crystal  system  method  remark  core-level Y 3d5/2 binding-energy shift (relative to the substrate's own line) [eV]
hydroxyl-terminated bixbyite Y2O3(111) with 3.1 bridging OH groups per square nanometer  surface Y atom (bonded to 6 O, and to Cl of the adsorbate; 1.2 Å below the adsorbate-free surface's top heavy atom) beside the adsorbed product of the step O-H* + HfCl4 → O-HfCl3* + HCl, adsorption density 0.52 nm⁻²  HSE06 ΔSCF on r2SCAN+rVV10 geometries  its lab check passed, but had no case like this; the product may have lower forms; less sure for a transition metal in a compound  0.78